With HSE, we obtain for CdGaO4B (space group Ccc2) a calculated minimum direct energy gap of 4.28 eV.

Calculations on Nb3TaLi4O12 (space group R3) with r²SCAN yield a ΔHf of -2.83 eV per atom.

With r2SCAN+rVV10, we obtain for In2BaI6 (space group R3) a volume of 46.3 A^3/atom.

With r²SCAN, we obtain for epsilon-Ag3Sn (space group Pmmn) a spin polarization P of the electric current (P < 0 for minority spin) of 0.00 %, a smallest principal plasma frequency of 6.07 eV, an ωp (maximum over directions) of 7.03 eV, a resistivity–MFP product of 13.1 10⁻¹⁶ Ω m², a product of bulk resistivity and mean free path along the most favourable axis of 11.8 10⁻¹⁶ Ω m² and a highest ρλ among the transport axes of 14.6 10⁻¹⁶ Ω m².

With r2SCAN+rVV10, we obtain for the (001) surface plane of ZnSrBa (space group P4/nmm) a γ_surf of 0.35 J/m^2.

Calculations on Ta2PdAl3 (space group P63/mmc) with r²SCAN yield a bulk modulus K of 181 GPa.

Calculations on Mg8Ho3 (space group R-3m) with r2SCAN+rVV10 yield a hyperbolic window width ΔE of 0.00 eV, a metric chroma (C*) of 3, a lightness L* of 82, an a* value of 0.00, a CIELAB b* of 3 and a minimum ħω_p over polarizations of 3.41 eV.

With r²SCAN, we obtain for double perovskite NbScBa2O6 a rigidity modulus of 101 GPa and an E-modulus of 250 GPa.

With r²SCAN, we obtain for GaCo3Fe2 (space group P-3m1) a volume of 11.4 A^3/atom.

Calculations on Ga12SrO19 (space group P63mc) with r²SCAN yield a net magnetic moment μ of 0.00 μ_B/atom.

With r²SCAN, we obtain for TlCd3Sr4 (space group I4/mmm) a ρ(300 K) of 32.4 micro-ohm cm.

With r2SCAN+rVV10, we obtain for the (001) surface of AgCuAl2Te2Se2 (space group C2) a γ_surf of 0.72 J/m^2.

With r²SCAN, we obtain for Bi2Ti3 (space group R-3m) a crystallographic density Dx of 8.65 g/cc, an E_compound − E_competing phases of 20 meV/atom, an E_coh per atom of 3.96 eV per atom and a D(EF) of 0.52 per eV per atom.

Calculations on Ba(N3)Cl (space group P21/m) with HSE yield a calculated Eg of 5.36 eV.

Calculations on the (310) surface plane of BiOS (space group Cmce) with r2SCAN+rVV10 yield a γ_surf of 0.55 J/m^2.

Calculations on Rh4La3Ge4 (space group Immm) with GGA-PBEsol yield a rigidity modulus of 44 GPa and an E-modulus of 117 GPa.